Within ωB97M-V/SMD//B3LYP-D4, the second saddle point along the reaction path for Si–O bond rupture by H2SO4 in water-solvated Si(OH)F2-OSiH3 (cluster model for SiO2) (3 further explicit waters, etchant at 1 mol/L, its parts already together, associative path; at this point: H transfer) is found to have a Si-O WBO (bond to leaving group) of 0.48, an IAO charge on the central Si atom of 1.97 e and an IAO charge on the leaving O of -0.91 e.